Relaxed structures from a DFT study of interstitial Cu at the Ga core of the 30° Shockley partial in GaP (F-43m)

They can include metastable forms and reference structures, such as a clean host or a free molecule. Learned potentials proposed many of the starting structures, and made any amorphous part.

The defect in the dipole's cell (CuGa288P288, charge -1), relaxed in r2SCAN:
577
Lattice="20.6184 -18.908 0.9328 19.5518 18.908 -0.8187 0 0 15.4207" pbc="T T T"
P 12.015 9.04 -0.343
Ga 27.619 9.829 -0.28
P 16.534 5.892 -0.177
P 23.222 5.884 -0.152
Ga 25.439 6.671 -0.205
P 18.74 9.03 -0.158
P 25.409 9.029 -0.206
Ga 14.258 9.822 -0.223
Ga 20.966 9.812 -0.154
P 14.285 12.187 -0.196
Ga 16.6 3.536 -0.114
Ga 18.766 6.671 -0.148
P 20.968 12.173 -0.118
Ga 16.524 12.968 -0.124
Ga 23.187 12.958 -0.147
P 23.211 15.318 -0.073
Ga 14.628 0.394 0.05
P 16.589 15.33 -0.041
Ga 18.827 16.13 -0.017
P 12.471 -0.443 0.139
Ga 12.493 -2.809 0.276
Ga 10.315 -6.06 0.45
P 30.413 -3.518 0.375
Ga 30.41 -5.871 0.507
P 10.346 -3.745 0.455
P 8.068 -6.737 0.569
Ga 5.862 -2.789 0.687
P 5.906 -0.412 0.822
Ga 32.671 -2.783 0.875
Ga 3.757 0.424 0.928
P 39.637 -0.408 1.061
Ga 37.429 0.392 1.123
P 4.057 2.772 1.155
Ga 6.327 3.544 1.218
P 32.909 -0.386 1.295
P 6.384 5.904 1.317
Ga 33.166 3.597 1.446
P 33.2 5.949 1.477
Ga 8.639 6.664 1.499
P 9.213 -0.602 1.615
P 10.985 2.695 1.623
P 30.958 2.871 1.596
Ga 28.757 6.728 1.603
P 28.741 9.075 1.627
Ga 10.902 9.843 1.571
Ga 13.214 3.528 1.73
P 13.162 5.887 1.658
P 26.557 5.902 1.714
Ga 15.401 6.674 1.737
P 15.386 9.035 1.717
Ga 24.299 9.81 1.731
P 28.922 -0.414 1.818
P 17.724 2.743 1.836
P 24.406 2.741 1.827
Ga 19.95 3.525 1.842
Ga 26.614 3.537 1.759
P 19.884 5.884 1.787
Ga 22.109 6.667 1.776
P 22.079 9.027 1.769
Ga 17.621 9.818 1.768
P 17.638 12.179 1.804
P 24.294 12.169 1.762
Ga 19.866 12.967 1.82
Ga 24.542 0.377 1.914
P 19.918 15.329 1.902
Ga 22.142 16.13 1.883
P 15.65 -0.403 2.03
P 22.324 -0.409 1.964
Ga 11.305 0.373 1.993
Ga 17.864 0.387 1.986
P 18.006 -16.145 2.124
Ga 20.229 -15.346 2.09
P 20.23 -3.546 2.106
Ga 15.779 -2.761 2.131
Ga 22.458 -2.768 2.103
P 20.295 -12.985 2.164
Ga 15.862 -12.185 2.222
Ga 22.526 -12.197 2.174
P 15.866 -9.828 2.244
P 22.55 -9.836 2.201
Ga 18.087 -9.046 2.202
Ga 24.787 -9.049 2.242
P 18.066 -6.688 2.186
P 24.781 -6.689 2.215
Ga 20.292 -5.905 2.169
P 13.572 -3.563 2.221
P 26.979 -3.538 2.182
Ga 29.233 -2.753 2.217
Ga 13.612 -5.923 2.262
Ga 27.025 -5.896 2.278
Ga 9.189 -2.89 2.307
Ga 30.965 0.616 2.27
P 29.28 -9.868 2.39
Ga 11.417 -9.076 2.369
P 11.403 -6.725 2.397
P 31.547 -6.699 2.463
Ga 6.955 -5.96 2.509
P 6.974 -3.608 2.561
Ga 7.213 0.392 2.63
Ga 33.792 -5.931 2.666
P 33.865 -3.57 2.768
Ga 36.115 -2.784 2.84
P 2.731 -0.409 2.861
Ga 0.532 0.402 2.919
P 36.358 -0.424 3.048
P 7.498 2.709 3.133
Ga 34.173 0.378 3.169
P 34.257 2.766 3.339
Ga 32.095 6.718 3.423
Ga 9.778 3.445 3.477
Ga 29.887 3.686 3.53
P 9.774 5.832 3.459
P 29.857 6.014 3.53
P 12.021 9.026 3.522
Ga 12.017 6.654 3.566
Ga 25.445 6.68 3.646
P 25.415 9.04 3.648
Ga 14.262 9.817 3.639
Ga 27.629 9.835 3.571
P 14.35 2.738 3.7
P 27.73 2.745 3.673
Ga 16.589 3.525 3.744
Ga 23.291 3.525 3.748
P 16.529 5.884 3.679
P 23.228 5.887 3.7
Ga 18.762 6.668 3.708
P 18.741 9.029 3.696
Ga 20.969 9.816 3.701
P 14.287 12.181 3.672
P 20.98 12.179 3.735
Ga 16.525 12.964 3.739
Ga 23.203 12.97 3.707
Ga 27.822 0.353 3.773
P 21.075 2.74 3.778
P 16.587 15.326 3.833
P 23.257 15.335 3.778
Ga 18.82 16.127 3.848
P 19.004 -0.405 3.905
P 25.617 -0.413 3.88
Ga 14.475 0.388 3.928
Ga 21.214 0.381 3.881
P 21.331 -16.139 4.012
Ga 23.569 -15.34 4.022
Ga 19.115 -2.763 4.024
P 12.23 -0.419 4.037
Ga 16.908 -15.343 4.072
P 16.965 -12.979 4.134
P 23.64 -12.98 4.105
Ga 19.185 -12.193 4.1
P 19.2 -9.831 4.127
Ga 21.429 -9.047 4.124
P 21.413 -6.688 4.106
Ga 16.954 -5.909 4.115
Ga 23.649 -5.909 4.127
P 16.9 -3.551 4.055
P 23.592 -3.551 4.055
Ga 12.439 -2.772 4.135
Ga 25.831 -2.767 4.077
Ga 25.884 -12.197 4.168
P 25.917 -9.832 4.185
Ga 14.758 -9.053 4.183
P 14.737 -6.698 4.174
P 28.177 -6.668 4.24
P 12.545 -9.846 4.265
Ga 28.164 -9.043 4.291
Ga 10.259 -5.902 4.313
Ga 30.424 -5.842 4.34
P 10.22 -3.51 4.325
P 30.451 -3.456 4.251
P 8.059 -6.718 4.423
Ga 5.934 -2.789 4.535
P 6.185 -0.422 4.633
Ga 32.733 -2.744 4.683
Ga 31.012 0.622 4.744
Ga 3.937 0.398 4.752
P 39.592 -0.412 4.941
Ga 37.393 0.394 5.014
P 4.088 2.76 5.001
P 33.063 -0.417 5.095
Ga 6.346 3.534 5.059
P 6.394 5.899 5.162
Ga 33.186 3.612 5.283
P 33.207 5.96 5.334
Ga 8.645 6.664 5.348
P 30.988 2.876 5.416
Ga 10.899 9.857 5.418
P 10.943 2.67 5.504
P 13.153 5.866 5.521
Ga 28.75 6.737 5.476
P 28.739 9.082 5.487
Ga 13.195 3.501 5.597
Ga 26.609 3.533 5.59
P 19.885 5.885 5.641
P 26.554 5.9 5.564
Ga 15.396 6.661 5.594
Ga 22.109 6.666 5.627
P 15.387 9.024 5.574
P 22.077 9.025 5.623
Ga 17.622 9.811 5.623
Ga 24.296 9.809 5.584
P 24.288 12.165 5.623
P 29.059 -0.356 5.697
P 17.728 2.743 5.687
P 24.399 2.741 5.681
Ga 19.952 3.526 5.695
P 17.644 12.172 5.659
Ga 19.872 12.965 5.673
Ga 22.155 16.135 5.725
P 15.67 -0.408 5.826
P 22.305 -0.41 5.832
Ga 17.876 0.388 5.806
Ga 24.514 0.378 5.797
P 19.932 15.327 5.75
P 18.001 -16.143 5.985
Ga 20.224 -15.342 5.951
P 20.293 -12.981 6.021
Ga 22.523 -12.188 6.031
P 18.066 -6.685 6.046
Ga 20.293 -5.905 6.028
P 13.574 -3.568 6.042
P 20.234 -3.546 5.966
P 27 -3.52 6.049
Ga 15.779 -2.766 5.97
Ga 22.463 -2.767 5.965
Ga 11.175 0.364 6.043
Ga 15.868 -12.179 6.077
P 15.869 -9.823 6.104
P 22.552 -9.828 6.056
Ga 18.09 -9.043 6.06
Ga 24.792 -9.043 6.102
P 24.789 -6.681 6.073
Ga 13.615 -5.926 6.101
Ga 27.034 -5.886 6.143
Ga 29.246 -2.694 6.096
P 29.283 -9.866 6.245
Ga 11.417 -9.08 6.191
P 11.405 -6.73 6.188
P 31.535 -6.674 6.309
Ga 6.949 -5.97 6.375
Ga 9.156 -2.887 6.375
Ga 33.784 -5.916 6.524
P 6.949 -3.623 6.455
P 33.834 -3.552 6.624
Ga 36.091 -2.772 6.701
P 2.768 -0.402 6.655
Ga 0.563 0.402 6.733
Ga 7.082 0.41 6.685
P 36.272 -0.406 6.932
P 7.46 2.738 7.011
P 9.155 -0.596 7.062
Ga 34.058 0.411 7.062
P 34.236 2.78 7.196
Ga 9.756 3.466 7.346
P 9.766 5.847 7.317
Ga 32.086 6.729 7.277
Ga 29.884 3.605 7.362
P 29.868 5.962 7.374
Ga 12.012 6.664 7.417
P 12.018 9.037 7.37
Ga 27.618 9.831 7.427
P 27.707 2.77 7.522
P 16.535 5.891 7.536
Ga 25.436 6.674 7.496
P 25.408 9.032 7.5
Ga 14.262 9.819 7.489
P 14.29 12.183 7.518
Ga 27.876 0.409 7.588
P 14.374 2.737 7.555
P 21.068 2.738 7.634
Ga 16.6 3.535 7.597
Ga 23.287 3.523 7.605
P 23.221 5.884 7.555
Ga 18.767 6.67 7.564
P 18.741 9.029 7.554
Ga 20.967 9.812 7.557
P 20.97 12.172 7.594
Ga 16.529 12.966 7.587
Ga 23.189 12.958 7.565
P 23.213 15.318 7.64
P 25.661 -0.399 7.716
Ga 21.181 0.378 7.743
P 16.601 15.328 7.672
Ga 18.837 16.13 7.694
P 12.472 -0.444 7.849
P 18.964 -0.403 7.765
Ga 14.628 0.393 7.761
P 21.341 -16.139 7.86
Ga 16.902 -15.348 7.931
Ga 23.579 -15.342 7.867
P 16.884 -3.545 7.911
P 23.604 -3.543 7.911
Ga 19.103 -2.761 7.878
P 16.961 -12.983 7.992
P 23.644 -12.982 7.952
Ga 19.183 -12.195 7.958
Ga 25.889 -12.205 8.018
P 19.203 -9.833 7.983
P 25.918 -9.838 8.04
Ga 14.747 -9.048 8.039
Ga 21.432 -9.046 7.982
P 14.722 -6.69 8.031
P 21.419 -6.687 7.961
Ga 16.943 -5.905 7.971
Ga 23.655 -5.903 7.988
Ga 12.493 -2.809 7.986
Ga 25.845 -2.755 7.952
P 12.525 -9.822 8.121
Ga 28.163 -9.045 8.148
P 28.171 -6.67 8.102
P 30.423 -3.454 8.111
Ga 10.315 -6.06 8.159
Ga 30.416 -5.839 8.202
P 10.345 -3.745 8.165
P 8.068 -6.736 8.277
Ga 5.863 -2.79 8.399
Ga 32.687 -2.721 8.544
P 5.908 -0.412 8.535
Ga 3.76 0.425 8.642
P 39.638 -0.408 8.777
Ga 37.428 0.39 8.842
P 32.866 -0.367 8.946
P 4.059 2.773 8.867
Ga 6.328 3.546 8.93
P 6.385 5.906 9.029
Ga 33.164 3.602 9.15
P 33.199 5.954 9.185
Ga 8.639 6.668 9.21
P 9.215 -0.603 9.326
P 10.986 2.695 9.334
P 30.946 2.907 9.295
Ga 28.753 6.738 9.309
P 28.74 9.083 9.335
Ga 10.896 9.863 9.27
Ga 13.215 3.528 9.442
P 13.163 5.887 9.369
P 26.552 5.914 9.415
Ga 15.402 6.675 9.448
P 15.387 9.035 9.43
Ga 24.3 9.81 9.44
P 28.884 -0.412 9.549
P 17.725 2.743 9.547
P 24.401 2.742 9.534
Ga 26.604 3.553 9.455
P 19.885 5.884 9.498
Ga 22.11 6.667 9.486
P 22.08 9.026 9.479
Ga 17.622 9.817 9.479
P 17.637 12.179 9.517
P 24.295 12.168 9.473
Ga 19.866 12.966 9.532
Ga 24.528 0.377 9.634
Ga 19.951 3.525 9.553
P 19.919 15.328 9.616
Ga 22.143 16.129 9.596
P 15.651 -0.403 9.741
P 22.314 -0.409 9.671
Ga 11.306 0.373 9.703
Ga 17.864 0.387 9.696
P 18.008 -16.146 9.836
Ga 20.23 -15.346 9.802
P 20.233 -3.546 9.813
Ga 15.779 -2.761 9.841
Ga 22.462 -2.768 9.82
P 20.295 -12.985 9.875
Ga 15.862 -12.183 9.931
Ga 22.527 -12.196 9.885
P 22.551 -9.835 9.912
Ga 18.088 -9.045 9.912
P 18.066 -6.687 9.895
P 24.783 -6.686 9.931
Ga 20.292 -5.904 9.88
P 13.572 -3.562 9.931
P 26.988 -3.529 9.921
Ga 30.92 0.641 9.874
P 15.867 -9.826 9.954
Ga 24.789 -9.046 9.957
Ga 13.612 -5.921 9.972
Ga 27.025 -5.888 10.01
Ga 9.19 -2.89 10.018
Ga 29.248 -2.737 10.012
P 29.28 -9.863 10.105
Ga 11.417 -9.074 10.08
P 11.403 -6.723 10.108
P 31.532 -6.673 10.165
Ga 6.956 -5.961 10.22
P 6.975 -3.609 10.272
Ga 7.215 0.392 10.341
Ga 33.78 -5.915 10.364
P 33.85 -3.554 10.444
Ga 36.103 -2.786 10.538
P 2.732 -0.409 10.573
Ga 0.532 0.401 10.632
P 36.315 -0.423 10.751
P 7.499 2.71 10.844
Ga 34.11 0.354 10.857
P 34.241 2.749 11.04
Ga 32.096 6.722 11.133
Ga 9.779 3.447 11.187
Ga 29.876 3.712 11.236
P 9.774 5.834 11.169
P 29.853 6.034 11.237
P 12.015 9.038 11.224
Ga 12.014 6.663 11.271
Ga 14.255 9.827 11.344
Ga 27.631 9.835 11.284
Ga 27.761 0.413 11.442
P 14.351 2.738 11.411
P 27.711 2.787 11.372
P 16.529 5.885 11.391
P 23.229 5.888 11.411
Ga 18.763 6.668 11.419
Ga 25.444 6.683 11.355
P 18.741 9.029 11.408
P 25.415 9.041 11.358
Ga 20.969 9.815 11.412
P 14.274 12.192 11.375
P 20.98 12.178 11.447
Ga 16.514 12.967 11.446
Ga 23.203 12.968 11.418
P 21.075 2.74 11.489
Ga 16.59 3.526 11.456
Ga 23.291 3.526 11.46
P 16.573 15.328 11.538
P 23.257 15.333 11.491
P 19.004 -0.405 11.616
P 25.591 -0.423 11.59
Ga 14.476 0.389 11.639
Ga 21.213 0.381 11.595
Ga 18.808 16.126 11.556
P 21.331 -16.14 11.724
Ga 23.569 -15.339 11.734
Ga 19.116 -2.764 11.733
P 12.231 -0.419 11.748
Ga 16.896 -15.353 11.778
P 16.958 -12.987 11.844
P 23.64 -12.98 11.816
Ga 19.18 -12.198 11.81
P 19.197 -9.835 11.837
Ga 21.426 -9.049 11.836
P 21.41 -6.69 11.816
Ga 16.954 -5.908 11.825
Ga 23.644 -5.906 11.845
P 16.901 -3.551 11.764
P 23.591 -3.548 11.764
Ga 12.44 -2.772 11.846
Ga 25.883 -12.194 11.879
P 25.917 -9.831 11.897
Ga 14.758 -9.051 11.893
P 14.738 -6.697 11.884
Ga 25.846 -2.787 11.851
P 12.545 -9.843 11.975
Ga 28.161 -9.026 12.004
P 28.176 -6.657 11.96
Ga 10.26 -5.902 12.024
Ga 30.414 -5.778 12.046
P 10.221 -3.51 12.036
P 30.398 -3.422 12.028
P 8.06 -6.718 12.135
Ga 5.935 -2.789 12.247
P 6.186 -0.422 12.343
Ga 30.918 0.683 12.338
Ga 32.67 -2.778 12.354
Ga 3.938 0.397 12.462
P 39.574 -0.411 12.644
Ga 37.371 0.393 12.715
P 4.088 2.759 12.712
P 32.964 -0.418 12.809
Ga 6.345 3.534 12.769
P 6.394 5.898 12.872
Ga 33.181 3.607 12.988
P 33.207 5.957 13.043
P 30.978 2.895 13.117
Ga 8.643 6.668 13.057
Ga 10.894 9.869 13.122
P 10.943 2.671 13.214
P 13.151 5.871 13.228
Ga 28.752 6.736 13.195
P 28.74 9.081 13.201
P 28.962 -0.393 13.33
Ga 13.195 3.505 13.306
Ga 26.603 3.547 13.307
P 26.552 5.909 13.277
Ga 15.393 6.666 13.302
Ga 22.111 6.665 13.339
P 15.382 9.029 13.281
P 22.078 9.025 13.334
Ga 17.619 9.814 13.332
Ga 24.298 9.806 13.297
P 24.288 12.163 13.334
P 17.73 2.743 13.399
P 24.398 2.743 13.393
Ga 19.955 3.525 13.406
P 19.887 5.884 13.352
P 17.638 12.175 13.366
Ga 19.867 12.966 13.382
Ga 22.149 16.134 13.434
P 15.672 -0.408 13.537
P 22.304 -0.411 13.545
Ga 17.878 0.387 13.518
Ga 24.513 0.379 13.511
P 19.924 15.328 13.458
P 17.992 -16.145 13.693
Ga 20.217 -15.345 13.659
P 20.288 -12.985 13.731
Ga 22.518 -12.191 13.741
Ga 20.29 -5.906 13.738
P 20.229 -3.548 13.675
Ga 15.781 -2.766 13.68
Ga 22.458 -2.772 13.674
Ga 15.866 -12.18 13.786
P 15.868 -9.824 13.814
P 22.547 -9.833 13.766
Ga 18.089 -9.045 13.77
Ga 24.784 -9.041 13.811
P 18.065 -6.687 13.756
P 24.786 -6.686 13.782
Ga 13.616 -5.926 13.812
Ga 27.016 -5.828 13.845
P 13.575 -3.568 13.752
P 27.066 -3.49 13.761
Cu 29.224 -2.72 13.844
Ga 11.175 0.365 13.753
Ga 11.418 -9.079 13.903
P 11.406 -6.73 13.899
P 29.281 -9.865 13.953
P 31.524 -6.67 14.012
Ga 6.949 -5.972 14.087
Ga 9.157 -2.887 14.086
Ga 33.767 -5.908 14.231
P 6.95 -3.624 14.166
P 33.808 -3.544 14.322
Ga 36.067 -2.777 14.406
P 2.762 -0.402 14.361
Ga 0.555 0.401 14.436
Ga 7.082 0.41 14.395
P 36.258 -0.409 14.636
Ga 30.936 -1.026 14.713
P 7.46 2.738 14.721
P 9.155 -0.596 14.772
Ga 34.044 0.403 14.776
P 34.228 2.776 14.906
P 9.766 5.847 15.026
Ga 32.087 6.724 14.988
Ga 9.756 3.467 15.056
Ga 29.885 3.587 15.086
P 29.872 5.949 15.091
Ga 12.011 6.667 15.126
P 27.701 2.777 15.235
Ga 27.869 0.415 15.26
P 14.374 2.738 15.263
P 21.071 2.737 15.347
Ga 23.29 3.524 15.318
P 25.663 -0.41 15.423
P 18.966 -0.403 15.479
Ga 21.185 0.377 15.456
P 21.337 -16.141 15.568
Ga 16.894 -15.351 15.64
Ga 23.575 -15.344 15.576
P 16.884 -3.546 15.622
P 23.591 -3.545 15.622
Ga 19.103 -2.761 15.589
Ga 25.842 -2.78 15.596
P 16.958 -12.985 15.701
P 23.641 -12.985 15.661
Ga 19.18 -12.197 15.668
Ga 25.885 -12.209 15.726
P 19.2 -9.836 15.693
P 25.913 -9.844 15.747
Ga 14.747 -9.05 15.75
Ga 21.428 -9.049 15.691
P 14.722 -6.691 15.742
P 21.414 -6.69 15.672
Ga 16.943 -5.905 15.682
Ga 23.649 -5.903 15.688
P 12.525 -9.826 15.832
P 28.161 -6.679 15.797
Ga 28.154 -9.044 15.853
